formula  case  functional  remark  result
oxygen vacancy in amorphous In–Ga–Zn–O (In:Ga:Zn = 1:2:1)  mean of the values at the individual sites  HISS  a learned potential made the glass; not checked against measurements  (2+/0) charge transition level below the CBM 0.44 eV; (+2/0) charge transition level below the conduction band minimum, after any downhill hop in each charge state 0.12 eV
sulfur impurity at the (202̄1)[12̄10] symmetric tilt boundary in hexagonal close-packed ruthenium  solute on the Ru site 2.2 Å away from the interface plane, boundary area of 0.72 nm² per solute atom  DFT-r2SCAN  this method missed its lab check  energy of the segregated solute minus that of the solute on a substitutional site in bulk Ru -0.39 eV
polar orthorhombic (Pca21) Hf0.5Zr0.5O2 with Er on 6.25% of the cation sites and compensating vacancies on 1.56% of the O sites  clamped to the polar phase's (111) plane at -2% biaxial strain, in its own lowest orientation, one quasi-random Hf15Zr15Er2O63 cell  DFT-PBEsol  not checked against measurements  short lattice constant of the pseudocubic cell 5.026 Å; median of the three pseudocubic lattice parameters 5.055 Å; longest pseudocubic lattice parameter 5.202 Å
hexagonal germanium dioxide  niobium incorporated on the germanium sublattice (Nb_Ge)  DFT-r2SCAN  -  Bader charge of the Nb atom in charge state +1 2.83 e; Bader charge of the Nb atom in charge state -1 2.79 e
aqueous oxidation of the Ge-Ge bond of Ge(OGeH3)3-GeH3 (a cluster model of germanium under its native oxide) by peracetic acid  with 3 extra water molecules treated explicitly, 1 mol L⁻¹ etchant, oxidation via a multistep mechanism  r2SCAN-D4/SMD//B3LYP-D4  this method missed its lab check  relative Gibbs energy of the pre-reactive complex (25 °C, separated reactants as zero) 13.7 kJ mol⁻¹; G(adduct intermediate) − G(separated reactants) at 25 °C 30.2 kJ mol⁻¹; Gibbs free energy change from the free reactants to the second transition state (Ge–O bond forms as the Ge–Ge and O–O bonds break, with 2 hydrogen transfers) at 25 °C 55.9 kJ mol⁻¹; free energy of the product complex with respect to the isolated reactants at 25 °C -343.6 kJ mol⁻¹
SiO2 on Si(110)  Si atom (bonded to 1 H at 1.60 Å, 1 O at 1.61 Å and 2 Si at 2.29 to 2.33 Å; bonded to the added H; 1.2 Å into the Si from the interface) at interstitial H (charge +1; 1.7 Å into the Si from the interface) in a stack  DFT-HSE06  one small model of the interface  IAO atomic charge of silicon in the electronic ground state 0.79 e
rhenium interstitial in amorphous TiSi  geometry-optimized from the largest cavities, site average  RPBE on r2SCAN geometries  the same calculation in r2SCAN missed its lab check; a learned potential made the glass; single hops understate the barrier to diffusion  min E_m (single hop) 1.34 eV; E_sol at the saddle point of the easiest hop, referenced to bulk Re 1.41 eV
reaction NH₃* + Cl* → NH₂* + HCl* on Ir(111) precovered with 7.8 Cl per nm²  cell cross-section 1.03 nm^2  RPBE//rev-vdW-DF2  the barrier may be too high, as the path starts above the reactants' lowest state; the layer rearranges into a higher form than its reference, and a lower one may exist; the search may have missed a lower arrangement of the layer; it binds differently on the clean surface  difference in gas-referenced transition-state energy between the covered and clean surfaces (covered − clean) 0.32 eV
single-atom Pb on monolayer h-BN  -  transition-state theory on rev-vdW-DF2 with r2SCAN+rVV10's prefactor  the same calculation in r2SCAN+rVV10 missed its lab check on barriers; the search for paths was incomplete; a saddle lies slightly off the traced path; only a scale, as the barrier is under 3 kT  jump rate per path along the easiest diffusion direction at 400 °C 9.8e+10 s⁻¹
the fifth transition state in the aqueous cleavage of the Si-Si bond of SiF3-SiH2OH (a cluster model of silicon) by HF2⁻  3 further explicit waters, etchant at 1 mol/L, associative path; at this point: 3 H transfers  B3LYP-D4/C-PCM  -  internuclear distance of the scissile Si–Si bond to the leaving group 4.381 Å; imaginary frequency (absolute value) 734 cm^-1
amorphous InGaZnO4 with 6.9 OH per nm²  Si atom (in C8H23N2Si; bonded to 2 H and 2 N, and to O of the surface) of reacted SiH2(NEt2)2 (turned into C8H23N2Si (with H from the slab, on Ga and O)), coverage 0.43 per nm²  HSE06 ΔSCF on r2SCAN+rVV10 geometries  not checked against measurements; one small patch, and a learned potential made the glass; the surface is metastable, as it has a lower form; other products may be lower  ΔE_B(Si 2p3/2) referenced to Si bonded to 2 H and 2 N in gas-phase SiH2(NEt2)2 0.04 eV
rock-salt magnesium oxide  gallium–hydrogen complex (Ga_Mg–Hᵢ), charge +1, spin 1/2, about C4v symmetry, nucleus: O with 5 Mg at 2.11 to 2.20 Å and 1 Ga at 2.12 Å, 2.56 Å from the atom with the most spin, mean of 4 alike  PBEsol on HSE06 geometries  this charge is never the stable one  isotropic part of the ¹⁷O hyperfine tensor -78.2 MHz; ¹⁷O dipolar hyperfine coupling T (A∥ = a_iso + 2T) -12.2 MHz; nuclear quadrupole coupling constant of ¹⁷O -1.87 MHz; ∫(ρ↑ − ρ↓) dV over the atom's Voronoi cell 0.081 electrons